First-principles data

[HISS] O-site N with added H close to the a-Al2O3/a-InGaZnO4 interface, at a depth of 2.7 Å in amorphous Al2O3 from interface 1 (remark: one site in one model; a metastable level in HSE06; the passivant doesn't stay bonded at the defect; includes a wider rearrangement of the stack; an unsure charge correction; its depth differs with its charge; the same calculation in HSE06 missed its lab check): (+5/+4) charge transition level above the VBM of amorphous InGaZnO4 = 3.13 eV, (+4/+3) charge transition level above the VBM of amorphous InGaZnO4 = 2.42 eV